Simulation summary

We ran r²SCAN+U on a (112̄0) slab of TiNb₃O₆ (R3̄) (top layer O, then O (out of NbO₂), NbO (out of NbO₂) and NbO) and found that its surface relaxation Δz of the outer O atoms (relative to the slab center, outward positive) is -0.14 angstrom.

We ran r²SCAN+rVV10 on a (111) slab of antiperovskite La₃AlN (Pm3̄m) (top layer half a layer of N, then La₃Al) and found that its surface relaxation Δz of the outer N atoms (relative to the slab center, outward positive) is -0.60 angstrom.

We ran DFT (r2SCAN) on a (0001) slab of LaVGe₃ (P6₃/mmc) (top layer half a layer of V, then LaGe₃) and found that its surface relaxation Δz of the outer V atoms (relative to the slab center, outward positive) is -0.35 angstrom.

When a (101) slab of Y₅MgCu₄ (P4/mmm) (top layer half a layer of YMg, then Y) is calculated with DFT (r2SCAN), the surface relaxation Δz of the outer Y atoms (relative to the slab center, outward positive) is -0.17 angstrom and the surface relaxation Δz of the outer Mg atoms (relative to the slab center, outward positive) is -0.15 angstrom.